First-principles data

L12 titanium trialuminide
functional: PBEsol+DMFT
largest paramagnetic-state d-shell local moment at long times: 0.162 μB
maximum equal-time d-shell moment: 1.655 μB
quasiparticle mass renormalisation: 1.128

MnGeSe4 [#10], 2D slab, layer count 1
functional: PBEsol+DMFT
largest paramagnetic-state d-shell local moment at long times: 2.980 μB
maximum equal-time d-shell moment: 3.247 μB

NbNiGe [#62], (100) face, thickness t = 9.4 Å
functional: PBEsol+DMFT
largest paramagnetic-state d-shell local moment at long times: 0.302 μB
maximum equal-time d-shell moment: 1.814 μB
quasiparticle mass renormalisation: 1.244

LaVN2 [P3121], (10-10) surface, 6.4 Å film
functional: PBEsol+DMFT
largest paramagnetic-state d-shell local moment at long times: 0.678 μB
maximum equal-time d-shell moment: 1.776 μB

monoclinic tungsten diphosphide, vanadium at the W position, V doping level: 16.7%
functional: PBEsol+DMFT
largest paramagnetic-state d-shell local moment at long times: 0.244 μB
maximum equal-time d-shell moment: 1.809 μB

D019 Fe3Ga
functional: PBEsol+DMFT
largest paramagnetic-state d-shell local moment at long times: 1.656 μB
maximum equal-time d-shell moment: 2.284 μB

Z-phase TaCrN [#129], (100) face, thickness t = 12.0 Å
functional: PBEsol+DMFT
largest paramagnetic-state d-shell local moment at long times: 1.049 μB
maximum equal-time d-shell moment: 2.301 μB
quasiparticle mass renormalisation: 1.446

VWC2 [#123]
functional: PBEsol+DMFT
largest paramagnetic-state d-shell local moment at long times: 0.218 μB
maximum equal-time d-shell moment: 1.789 μB
quasiparticle mass renormalisation: 1.195

Rh2CoSe6 [#12]
functional: PBEsol+DMFT
largest paramagnetic-state d-shell local moment at long times: 0.238 μB
maximum equal-time d-shell moment: 1.390 μB
quasiparticle mass renormalisation: 1.258

Cr2SbTe6 [#162]
functional: PBEsol+DMFT
remark: not the ground state
largest paramagnetic-state d-shell local moment at long times: 3.083 μB
maximum equal-time d-shell moment: 3.363 μB

LaScPd2Ga2 [#164], (10-10) face, thickness t = 3.8 Å
functional: PBEsol+DMFT
largest paramagnetic-state d-shell local moment at long times: 0.010 μB
maximum equal-time d-shell moment: 0.716 μB
quasiparticle mass renormalisation: 1.005

ScRh2CoB [#123]
functional: PBEsol+DMFT
largest paramagnetic-state d-shell local moment at long times: 0.657 μB
maximum equal-time d-shell moment: 1.490 μB

WMo2VTe8 [#187], neutral Mo(i) center, periodic cell with 36 atoms
functional: PBEsol+DMFT
largest paramagnetic-state d-shell local moment at long times: 0.131 μB
maximum equal-time d-shell moment: 1.861 μB

Co2Ni2Cu [#164]
functional: PBEsol+DMFT
largest paramagnetic-state d-shell local moment at long times: 0.762 μB
maximum equal-time d-shell moment: 1.603 μB
quasiparticle mass renormalisation: 2.091

β-digallium triselenide, Ni(Ga) center (site 2 of 2), Ni doping level: 25%
functional: PBEsol+DMFT
largest paramagnetic-state d-shell local moment at long times: 0.310 μB
maximum equal-time d-shell moment: 1.037 μB

MoReSe4 [#59]
functional: PBEsol+DMFT
largest paramagnetic-state d-shell local moment at long times: 0.105 μB
maximum equal-time d-shell moment: 1.762 μB
quasiparticle mass renormalisation: 1.043

L21 NbCo2Al, Mg(Co) center, Mg doping level: 25%
functional: PBEsol+DMFT
largest paramagnetic-state d-shell local moment at long times: 0.906 μB
maximum equal-time d-shell moment: 1.743 μB

SbTe [#164], Ti(Sb) center (site 3 of 3), on 1 of 18 sublattice sites
functional: PBEsol+DMFT
largest paramagnetic-state d-shell local moment at long times: 0.956 μB
maximum equal-time d-shell moment: 1.819 μB

ε-Fe5Al8, Au(Al) center (12-fold site), on 1 of 16 sublattice sites
functional: PBEsol+DMFT
largest paramagnetic-state d-shell local moment at long times: 1.434 μB
maximum equal-time d-shell moment: 2.103 μB

Mn2Fe3Ga3 [Pmmm], neutral Fe vacancy (site 1 of 3), 32-atom cell
functional: PBEsol+DMFT
largest paramagnetic-state d-shell local moment at long times: 2.963 μB
maximum equal-time d-shell moment: 3.258 μB

Sc4FeGa3 [P4/mmm]
functional: PBEsol+DMFT
largest paramagnetic-state d-shell local moment at long times: 0.210 μB
maximum equal-time d-shell moment: 1.685 μB
quasiparticle mass renormalisation: 1.065

Pt4Ni3 [#146]
functional: PBEsol+DMFT
largest paramagnetic-state d-shell local moment at long times: 0.356 μB
maximum equal-time d-shell moment: 1.056 μB

Mn2ZrCSi [#63]
functional: PBEsol+DMFT
largest paramagnetic-state d-shell local moment at long times: 0.779 μB
maximum equal-time d-shell moment: 2.035 μB

Mo3Ni2N [#213], C(N) center, on 1 of 4 sublattice sites
functional: PBEsol+DMFT
largest paramagnetic-state d-shell local moment at long times: 0.118 μB
maximum equal-time d-shell moment: 1.752 μB